Simulation summary

HSE06 on r²SCAN geometries gives an O atom (bonded to 2 In and 1 Ga; 3.87 Å from the defect) at an O vacancy (charge 0; the missing O was bonded to 2 In and 1 Ga; nearest metals In at 1.9 Å, In at 1.9 Å, Ga at 3.0 Å, In at 3.1 Å and Ga at 3.5 Å) in InGaZnO$_4$ (amorphous) (remark: such values missed their lab check; a learned potential made the glass) a ¹⁷O quadrupole coupling C_Q (eQV_zz/h) of 5.05 MHz.
transition-state theory on rev-vdW-DF2//r²SCAN+rVV10 predicts that methylsilane adsorbed on amorphous HfO$_2$ film surface with an areal OH density of 6.7/nm² (1.19 nm² surface unit cell, gas-phase pressure of 10 Pa) (remark: not checked against measurements; one patch of a glass that a learned potential made) has a common logarithm of the fraction of sites occupied by the intact molecule at equilibrium at 250 °C, disregarding reactions of -7.4.
RPBE//rev-vdW-DF2 gives CCHCH$_2$CC_ads on ruthenium (0001) (remark: the same calculation in rev-vdW-DF2 missed its lab check) a formation energy ΔE$_f$ with respect to gaseous CH$_4$ and H$_2$ of 6.40 eV.
r²SCAN+rVV10 predicts that the reaction O-H* + RuO4 → O-RuO3(OH)* at a full inhibitor layer of octylphosphonic acid (bound by OctPO3H2 + OH* → PC8H18O3* + H2O; 4.1 per nm²), less one molecule per cell, on amorphous SiO$_2$ film surface with an areal OH density of 4.1/nm² (surface cell area 1.45 nm²) (remark: not checked against measurements; an unconfirmed saddle; one patch of a glass that a learned potential made; the reference layer relaxed to a lower form; the slab has a lower form) has a ΔE‡ relative to the separated reactants of 0.82 eV, an activation energy from the adsorbed state of 1.43 eV and a change in transition-state energy due to the inhibitor (inhibited − uninhibited, most favorable site on each) of 0.19 eV.
r²SCAN+rVV10 gives a C atom (in C5MoO5; bonded to O and Mo; one of 2 alike) of the adsorbed product of the step Mo(CO)6 → Mo(CO)5* + CO* on bare Mo(110) (coverage 0.89 per nm²) (remark: the product may have lower forms) a bond length d(C-O) of 1.14 angstrom, a bond length d(C-Mo) of 2.04 angstrom and a height along the surface normal, measured from the adsorbate-free slab's topmost heavy atom of 3.8 angstrom.